First-principles data

With a collision-limit estimate on PBE0-D3(BJ), we obtain for the gas-phase reaction PH2(OEt) → PH2 + OEt (remark: not checked against measurements) an upper-bound log10 k(p→∞) at 200 °C, with k in s⁻¹ of -15.1, an upper-bound log10 k(p→∞) at 300 °C, with k in s⁻¹ of -9.1 and an upper-bound log10 k(p→∞) at 400 °C, with k in s⁻¹ of -4.9.
With a collision-limit estimate on ωB97M-V//PBE0-D3(BJ), we obtain for the gas-phase reaction Zr(SiH3)Cl3 → Zr(SiH3)Cl2 + Cl (remark: not checked against measurements) an upper-bound log10 k(p→∞) at 200 °C, with k in s⁻¹ of -37.0, an upper-bound log10 k(p→∞) at 300 °C, with k in s⁻¹ of -27.4 and an upper-bound log10 k(p→∞) at 400 °C, with k in s⁻¹ of -20.7.
With a collision-limit estimate on ωB97M-V//PBE0-D3(BJ), we obtain for the gas-phase reaction MoF3(OH)2 → MoF2(OH)2 + F (remark: not checked against measurements) an upper-bound log10 k(p→∞) at 200 °C, with k in s⁻¹ of -28.8, an upper-bound log10 k(p→∞) at 300 °C, with k in s⁻¹ of -20.7 and an upper-bound log10 k(p→∞) at 400 °C, with k in s⁻¹ of -15.0.
Calculations on the gas-phase reaction HfCl3I → HfCl2I + Cl with a collision-limit estimate on PBE0-D3(BJ) (remark: not checked against measurements) yield an upper-bound log10 k(p→∞) at 200 °C, with k in s⁻¹ of -37.9, an upper-bound log10 k(p→∞) at 300 °C, with k in s⁻¹ of -28.3 and an upper-bound log10 k(p→∞) at 400 °C, with k in s⁻¹ of -21.5.
With a collision-limit estimate on PBE0-D3(BJ), we obtain for the gas-phase reaction CoCp(C2H4)2 → Co(C2H4)2 + Cp (remark: not checked against measurements) an upper-bound log10 k(p→∞) at 200 °C, with k in s⁻¹ of -8.5, an upper-bound log10 k(p→∞) at 300 °C, with k in s⁻¹ of -3.5 and an upper-bound log10 k(p→∞) at 400 °C, with k in s⁻¹ of 0.1.
Calculations on the gas-phase reaction Al(iPrCp)3 → Al(iPrCp)2 + iPrCp with a collision-limit estimate on ωB97M-V//PBE0-D3(BJ) (remark: not checked against measurements) yield an upper-bound log10 k(p→∞) at 200 °C, with k in s⁻¹ of -8.8, an upper-bound log10 k(p→∞) at 300 °C, with k in s⁻¹ of -3.5 and an upper-bound log10 k(p→∞) at 400 °C, with k in s⁻¹ of 0.3.
With a collision-limit estimate on ωB97M-V//PBE0-D3(BJ), we obtain for the gas-phase reaction SnCl2(SMe2) → SnCl2 + Me2S (remark: not checked against measurements) an upper-bound log10 k(p→∞) at 200 °C, with k in s⁻¹ of 8.9, an upper-bound log10 k(p→∞) at 300 °C, with k in s⁻¹ of 10.5 and an upper-bound log10 k(p→∞) at 400 °C, with k in s⁻¹ of 11.6.
With a collision-limit estimate on r2SCAN-D4//PBE0-D3(BJ), we obtain for the gas-phase reaction Ru(dmbd)(CO)3 → Ru(dmbd)(CO)2 + CO (dmbd: 2,3-dimethylbutadiene) (remark: not checked against measurements) an upper-bound log10 k(p→∞) at 200 °C, with k in s⁻¹ of -1.9, an upper-bound log10 k(p→∞) at 300 °C, with k in s⁻¹ of 1.7 and an upper-bound log10 k(p→∞) at 400 °C, with k in s⁻¹ of 4.2.
Calculations on the gas-phase reaction Sn(NH2)(NMe2)3 → Sn(NMe2)3 + NH2 with a collision-limit estimate on ωB97M-V//PBE0-D3(BJ) (remark: not checked against measurements) yield an upper-bound log10 k(p→∞) at 200 °C, with k in s⁻¹ of -14.5, an upper-bound log10 k(p→∞) at 300 °C, with k in s⁻¹ of -8.8 and an upper-bound log10 k(p→∞) at 400 °C, with k in s⁻¹ of -4.8.
Calculations on the gas-phase reaction TaCpCl4 → TaCpCl3 + Cl with a collision-limit estimate on CCSD(T)//PBE0-D3(BJ) (remark: not checked against measurements) yield an upper-bound log10 k(p→∞) at 200 °C, with k in s⁻¹ of -17.0, an upper-bound log10 k(p→∞) at 300 °C, with k in s⁻¹ of -10.8 and an upper-bound log10 k(p→∞) at 400 °C, with k in s⁻¹ of -6.5.
Calculations on the gas-phase reaction InH2(NEt2) → InH(NEt2) + H with a collision-limit estimate on ωB97M(2)//PBE0-D3(BJ) (remark: not checked against measurements) yield an upper-bound log10 k(p→∞) at 200 °C, with k in s⁻¹ of -16.4, an upper-bound log10 k(p→∞) at 300 °C, with k in s⁻¹ of -10.6 and an upper-bound log10 k(p→∞) at 400 °C, with k in s⁻¹ of -6.6.
With a collision-limit estimate on CCSD(T)//PBE0-D3(BJ), we obtain for the gas-phase reaction Rh(CO)3(NO) → Rh(CO)3 + NO (remark: not checked against measurements) an upper-bound log10 k(p→∞) at 200 °C, with k in s⁻¹ of 1.0, an upper-bound log10 k(p→∞) at 300 °C, with k in s⁻¹ of 4.1 and an upper-bound log10 k(p→∞) at 400 °C, with k in s⁻¹ of 6.4.
Calculations on the gas-phase reaction MoCpMe(CO)3 → MoCpMe(CO)2 + CO with a collision-limit estimate on ωB97M(2)//PBE0-D3(BJ) (remark: not checked against measurements) yield an upper-bound log10 k(p→∞) at 200 °C, with k in s⁻¹ of 1.3, an upper-bound log10 k(p→∞) at 300 °C, with k in s⁻¹ of 4.2 and an upper-bound log10 k(p→∞) at 400 °C, with k in s⁻¹ of 6.3.
With a collision-limit estimate on r2SCAN-D4//PBE0-D3(BJ), we obtain for the gas-phase reaction LaCp3(PH3) → LaCp3 + PH3 (remark: not checked against measurements) an upper-bound log10 k(p→∞) at 200 °C, with k in s⁻¹ of 11.9 and an upper-bound log10 k(p→∞) at 300 °C, with k in s⁻¹ of 12.8.
With a collision-limit estimate on r2SCAN-D4//PBE0-D3(BJ), we obtain for the gas-phase reaction VF3 → VF2 + F (remark: not checked against measurements) an upper-bound log10 k(p→∞) at 200 °C, with k in s⁻¹ of -41.3, an upper-bound log10 k(p→∞) at 300 °C, with k in s⁻¹ of -31.3 and an upper-bound log10 k(p→∞) at 400 °C, with k in s⁻¹ of -24.3.
With a collision-limit estimate on CCSD(T)//PBE0-D3(BJ), we obtain for the gas-phase reaction SF2 → SF + F (remark: not checked against measurements) an upper-bound log10 k(p→∞) at 200 °C, with k in s⁻¹ of -23.9, an upper-bound log10 k(p→∞) at 300 °C, with k in s⁻¹ of -16.8 and an upper-bound log10 k(p→∞) at 400 °C, with k in s⁻¹ of -11.8.
With a collision-limit estimate on ωB97M-V//PBE0-D3(BJ), we obtain for the gas-phase reaction SiCl3I → SiCl3 + I (remark: not checked against measurements) an upper-bound log10 k(p→∞) at 200 °C, with k in s⁻¹ of -15.6, an upper-bound log10 k(p→∞) at 300 °C, with k in s⁻¹ of -10.0 and an upper-bound log10 k(p→∞) at 400 °C, with k in s⁻¹ of -6.0.
Calculations on the gas-phase reaction AuMe(PH3) → AuMe + PH3 with a collision-limit estimate on CCSD(T)//PBE0-D3(BJ) (remark: not checked against measurements) yield an upper-bound log10 k(p→∞) at 200 °C, with k in s⁻¹ of 1.9, an upper-bound log10 k(p→∞) at 300 °C, with k in s⁻¹ of 4.6 and an upper-bound log10 k(p→∞) at 400 °C, with k in s⁻¹ of 6.4.
Calculations on the gas-phase reaction Sb(OEt)3 → Sb(OEt)2 + OEt with a collision-limit estimate on ωB97M(2)//PBE0-D3(BJ) (remark: not checked against measurements) yield an upper-bound log10 k(p→∞) at 200 °C, with k in s⁻¹ of -16.3, an upper-bound log10 k(p→∞) at 300 °C, with k in s⁻¹ of -9.9 and an upper-bound log10 k(p→∞) at 400 °C, with k in s⁻¹ of -5.5.
Calculations on the gas-phase reaction Ru(dmae)3 → Ru(dmae)2 + dmae (dmae: 2-dimethylaminoethoxo) with a collision-limit estimate on PBE0-D3(BJ) (remark: not checked against measurements; a ground state's spin is unsure) yield an upper-bound log10 k(p→∞) at 200 °C, with k in s⁻¹ of -3.5, an upper-bound log10 k(p→∞) at 300 °C, with k in s⁻¹ of 1.0 and an upper-bound log10 k(p→∞) at 400 °C, with k in s⁻¹ of 4.1.
With a collision-limit estimate on PBE0-D3(BJ), we obtain for the gas-phase reaction CuCp(NH3) → CuCp + NH3 (remark: not checked against measurements) an upper-bound log10 k(p→∞) at 200 °C, with k in s⁻¹ of -0.3, an upper-bound log10 k(p→∞) at 300 °C, with k in s⁻¹ of 2.5 and an upper-bound log10 k(p→∞) at 400 °C, with k in s⁻¹ of 4.5.
With a collision-limit estimate on PBE0-D3(BJ), we obtain for the gas-phase reaction As(nPr)3 → As(nPr)2 + nPr (remark: not checked against measurements) an upper-bound log10 k(p→∞) at 200 °C, with k in s⁻¹ of -7.5, an upper-bound log10 k(p→∞) at 300 °C, with k in s⁻¹ of -2.5 and an upper-bound log10 k(p→∞) at 400 °C, with k in s⁻¹ of 1.0.
With a collision-limit estimate on ωB97M(2)//PBE0-D3(BJ), we obtain for the gas-phase reaction BMe2(iPr) → BMe2 + iPr (remark: not checked against measurements) an upper-bound log10 k(p→∞) at 200 °C, with k in s⁻¹ of -25.0, an upper-bound log10 k(p→∞) at 300 °C, with k in s⁻¹ of -17.1 and an upper-bound log10 k(p→∞) at 400 °C, with k in s⁻¹ of -11.6.
With a collision-limit estimate on r2SCAN-D4//PBE0-D3(BJ), we obtain for the gas-phase reaction ZnH(NiPr2) → ZnH + NiPr2 (remark: not checked against measurements) an upper-bound log10 k(p→∞) at 200 °C, with k in s⁻¹ of -13.0, an upper-bound log10 k(p→∞) at 300 °C, with k in s⁻¹ of -7.6 and an upper-bound log10 k(p→∞) at 400 °C, with k in s⁻¹ of -3.8.